{"formula": "amorphous Si3N4 with 4.3 NH2 and 4.3 NH per nm²", "case": "reaction [CHO2]* + Hf(NMe2)4 → NMe2* + [CHO2]Hf(NMe2)3 (Hf(NMe2)4 = tetrakis(dimethylamido)hafnium) at a full inhibitor layer of HCOOH (bound by HCOOH + NH2* → CHO2* + NH3; 4.3 per nm²), less one molecule per cell,, 1.16 nm² cell", "xc": "optB88-vdW//r²SCAN+rVV10", "remark": "not checked against measurements; its edge-sharing tetrahedra may be unusually reactive; one patch of a glass that a learned potential made; the slab has a lower form", "reaction energy (from the separated reactants to the adsorbed products) [eV]": -1.73, "reaction energy (from the separated reactants to the separated products) [eV]": -0.78}
{"formula": "amorphous InGaZnO4 generated with a cooling rate of 3 K/ps", "case": "Ga atom (neighbours O at 1.79, 1.88 and 1.89 Å; nearest metal Zn at 2.99 Å; 1.79 Å from the defect) with the most spin in its sphere at an O vacancy (charge +1; the missing O was bonded to 2 Ga and 2 Zn; nearest metals Ga at 1.8 Å, Zn at 2.0 Å, Zn at 2.3 Å, Ga at 2.4 Å and Ga at 3.6 Å)", "xc": "r²SCAN", "remark": "not checked against measurements; a learned potential made the glass; this method's Ga and In couplings were 30 to 70% too small in two measured radicals; the isotropic part lacks core polarization; this form is never the stable one in HSE06", "isotropic ⁶⁹Ga hyperfine coupling [MHz]": 1327, "principal ⁶⁹Ga hyperfine value (smallest in size) [MHz]": 1265, "principal ⁶⁹Ga hyperfine value (middle in size) [MHz]": 1269, "principal ⁶⁹Ga hyperfine value (largest in size) [MHz]": 1448}
{"formula": "ScOs3B4", "sg": "Cmcm", "case": "r2SCAN-optimized geometry with lattice parameters a < c < b", "xc": "r²SCAN", "mean Fermi velocity [×10⁵ m/s]": 4.21}
{"formula": "gas-phase reaction Hf(N(CH3)2)3Cp → Hf(N(CH3)2)2(CH3N)Cp + CH3", "xc": "a collision-limit estimate on PBE0-D3(BJ) with Lindemann falloff", "remark": "not checked against measurements", "log10 of an upper bound on the rate constant in s⁻¹ (300 °C, in 100 Pa of N2)": -10.1}
{"formula": "InN (indium nitride)", "case": "Al interstitial (Al_i)", "xc": "HSE06", "remark": "a further charge may be stable; a lower state may be missing; this method missed its lab check", "highest stable charge [e]": 3, "lowest stable charge [e]": 0.00}
{"formula": "HF adsorbed on α-cristobalite SiO2(101) with 4.9 single silanols per nm²", "case": "coverage 0.61 per nm², intact", "xc": "rev-vdW-DF2//r²SCAN+rVV10", "remark": "the same calculation in r2SCAN+rVV10 missed its lab check", "adsorption energy (negative if bound) [eV]": -0.65}
{"formula": "H migration (inward) at tetragonal WSi2(112) (Si termination)", "case": "θ_H = 1.2 atoms/nm², lowest surface minimum → lowest subsurface minimum ≤ 2.15 Å deep, tunneling excluded", "xc": "BEEF-vdW + harmonic transition-state theory on rescaled rev-vdW-DF2 geometries and vibrations", "remark": "not checked against measurements", "log10 of the rate constant in s⁻¹ (200 °C)": -7.8, "log10 of the rate constant in s⁻¹ (300 °C)": -4.2, "log10 of the rate constant in s⁻¹ (400 °C)": -1.6}
{"formula": "undercoordinated Ge site (one dangling bond, three bonds to Ge) occupied by P instead of Ge near the interface between a film of Al2O3 and its Ge(001) substrate", "case": "0.5 Å into the germanium from its lower (001) interface with Al2O3 (interface 2)", "xc": "HSE06", "remark": "one site in one model", "net spin moment (charge state 0) [μB]": 0.00, "length of the P atom's shortest bond, to Ge (charge state 0) [Å]": 2.361, "intrinsic atomic orbital (IAO) charge of the P atom (charge state 0) [e]": -0.06}
{"formula": "reaction 1/6 AlH3(N(CH3)3)(g) + IrCl(CO)3(g) → Ir(s) + 1/6 AlCl3(g) + 1/6 N(CH3)3(g) + 3 CO(g) + 1/2 HCl(g)", "xc": "CCSD(T) with measured sublimation enthalpies", "reaction enthalpy at 298 K [eV]": 0.78}
{"formula": "NiCp2 adsorbed on bare anatase TiO2(101)", "case": "coverage 0.86 per nm², intact", "xc": "r²SCAN+rVV10", "remark": "the gap nearly closes, so it's sensitive to the cell and method", "deformation energy of the surface [eV]": 0.11, "deformation energy of the adsorbate [eV]": 0.04, "interaction energy of the deformed adsorbate and surface [eV]": -0.90, "nonlocal dispersion term of the adsorption energy [eV]": -0.39}
{"formula": "CH3CH(CH3)O* dissociation to CH3C(CH3)O* + H* at the (110) surface of molybdenum", "xc": "r²SCAN+rVV10//rev-vdW-DF2", "remark": "not checked against measurements", "reaction energy (each species adsorbed separately) [eV]": -0.02}
{"formula": "non-crystalline Ga-Zn oxide of metal composition Ga:Zn = 1:1", "case": "O atom (bonded to 2 Ga and 1 Zn; 3.10 Å from the defect) at an O vacancy holding two H (charge 0; as two H on metals; the missing O was bonded to 2 Ga and 2 Zn; nearest metals Ga at 1.9 Å, Zn at 2.3 Å, Zn at 2.7 Å, Zn at 3.0 Å and Ga at 3.0 Å)", "xc": "HSE06 on r²SCAN geometries", "remark": "such values missed their lab check; a learned potential made the glass", "quadrupole coupling C_Q of ¹⁷O [MHz]": 6.50}
{"formula": "W (tungsten)", "sg": "Im-3m", "case": "interstitial N atom at a coherent twin interface on the (112) plane", "xc": "RPBE on r²SCAN geometries", "remark": "not checked against measurements; may not be converged with the cell's size", "segregation energy (on the lowest site in the fault, negative if bound) [eV]": -1.617}
{"formula": "2×1-reconstructed Si(100) with both atoms of each dimer terminated by one H apiece", "case": "reaction Si-H* + Ru(dmpd)2 → Si-Ru(dmpd)* + Hdmpd (with further changes of bonds; Ru(dmpd)2 = bis(2,4-dimethylpentadienyl)ruthenium), cell footprint 1.18 nm², gas pressure set to 10 Pa", "xc": "transition-state theory on HSE06-D3(BJ)//r²SCAN+rVV10", "remark": "r2SCAN+rVV10 missed its lab check on sticking probabilities; a lower path may exist; crowded by its periodic images; other bonds change too; the saddle may be that of another motion; with estimated vibrations", "log10 of the net rate per site in s⁻¹, ignoring competing reactions (150 °C)": -13.6, "log10 of the net rate per site in s⁻¹, ignoring competing reactions (250 °C)": -11.7, "log10 of the net rate per site in s⁻¹, ignoring competing reactions (350 °C)": -10.4, "log10 of the net rate per site in s⁻¹, ignoring competing reactions (450 °C)": -9.4}
{"formula": "gaseous CoC4O4 in the saturated vapor over solid Co2(CO)8", "case": "molecular solid, space group: P21/m, formula units per primitive cell: 4", "xc": "r²SCAN+rVV10//rev-vdW-DF2", "remark": "the same calculation in rev-vdW-DF2 missed its lab check on differences between like compounds; melting and decomposition are ignored", "mole fraction (at the temperature where the vapor pressure is 1 Torr)": 1.8e-06}
{"formula": "Pt8Al21", "sg": "I41/a", "xc": "rev-vdW-DF2", "harmonic enthalpy of formation at 298 K [eV/atom]": -0.755}